DFT results

- tetragonal Mg3Cd3Sb4 (magnesium cadmium antimonide) [P-42m], under 3 GPa: PBE+D4 atomic volume 28 Å^3/atom
- Mo3 S5 Te1, atomically thin sheet: r²SCAN+rVV10 (remark: doubtful) electron affinity 3.7 eV
- SMoO6 [P4212]: HSE06 theoretical energy band gap 1.1 eV
- SnSrZr2O6 [Cmmm]: PBEsol theoretical min. direct gap 2.366 eV